Computed values

Formula, Space group, Case, observed, Functional, Remark, Result
IrMn8Nb3, "P3m1, no. 156", -, -, r2SCAN, -, iridium electric field gradient (Vzz) -4.33 ×10²¹ V/m²; EFG asymmetry parameter η at the Ir site 0.84; magnitude of the Ir quadrupole coupling constant 85.4 MHz; highest Ir NQR frequency 47.5 MHz
Ir2NiMn, "P4/mmm, no. 123", -, -, r2SCAN, -, iridium electric field gradient (Vzz) 8.80 ×10²¹ V/m²; EFG asymmetry parameter η at the Ir site 0.07; magnitude of the Ir quadrupole coupling constant 174 MHz; highest Ir NQR frequency 86.9 MHz
HfCa2O4, "Pbam, no. 55", "Nb substituting for Hf, growth conditions most conducive to defect formation", -, r2SCAN with HSE06 band edges, -, midgap formation energy -0.70 eV
AlZnAuCu2, "P21/m, no. 11", -, -, r2SCAN, -, gold electric field gradient (Vzz) 19.2 ×10²¹ V/m²; EFG asymmetry parameter η at the Au site 0.56; magnitude of the Au quadrupole coupling constant 255 MHz; highest Au NQR frequency 134 MHz
PdPt4Cu, P4/mmm, -, -, r2SCAN+SOC, -, MAE per unit volume -0.82 MJ/m³; E_MAE -0.15 meV per magnetic atom
PtPdRhW, "P4mm, no. 99", -, -, r2SCAN, -, platinum electric field gradient (Vzz) 3.33 ×10²¹ V/m²; EFG asymmetry parameter η at the Pt site 0.00
PtPdIr, "C2/m, no. 12", -, -, r2SCAN, -, iridium electric field gradient (Vzz) -2.29 ×10²¹ V/m²; EFG asymmetry parameter η at the Ir site 0.55; magnitude of the Ir quadrupole coupling constant 45.1 MHz; highest Ir NQR frequency 23.7 MHz
Rh2O3(II)-type indium sesquioxide, -, "Sn substituting for In, growth conditions most conducive to defect formation", -, r2SCAN with HSE06 band edges, "further charges may be stable; Its formation energy is below zero at every Fermi level, so either the crystal takes up this defect in bulk, or a competing phase that would limit it isn't listed", defect formation energy of the +1 charge state for EF at the valence band edge -2.98 eV; defect formation energy of the 0 charge state for EF at the valence band edge -0.52 eV
Ce2NHCl2, Ibam, -, -, r2SCAN, -, magnetic moment per atom 0.33 μB/atom
Ca2ZrO4, Pbam, Nb on Zr's site, -, DD-RSH-CAM, -, E_CBM - E(-1/0) 1.11 eV
IrPt3Ba2O12, "C2/m, no. 12", -, -, r2SCAN, -, iridium electric field gradient (Vzz) -33.9 ×10²¹ V/m²; EFG asymmetry parameter η at the Ir site 0.35
dicalcium manganate, "I4/mmm, no. 139", -, Néel temperature 114 K (tetragonal), r2SCAN, -, Néel temperature 101 K; molecular-field ordering temperature 271 K; spin-wave bandwidth 46 meV; max. magnon speed 18 km s⁻¹